Computed values

crystal  space group  system  method  remark  result
Ru replacing Si at the (101) twin boundary of C54-type TiSi2  -  2.49 solute atoms per nm², with a the shortest axis and c the longest  r²SCAN  -  minimum Ru-Si distance 2.39 angstrom; minimum Ru-Ti distance 2.60 angstrom; Bader charge qB of the Ru impurity -1.14 e; Δδn (normal expansion, relative to clean GB) 0.08 angstrom
RuSi  Pm-3m  in hydrostatic tension  r²SCAN  past the first instability in r2SCAN  shortest Ru–Si bond length at peak stress among bonds present in the unstrained crystal 2.88 angstrom; d_max(Ru–Si) at peak stress over pairs that are neighbors at zero strain 2.88 angstrom; d_min(Ru–Ru) at peak stress (neighbor pairs of the unstrained lattice) 3.32 angstrom; largest separation of initially neighboring ruthenium atoms at the highest stress reached 3.32 angstrom; d_min(Si–Si) at peak stress (neighbor pairs of the unstrained lattice) 3.32 angstrom; largest separation of initially neighboring silicon atoms at the highest stress reached 3.32 angstrom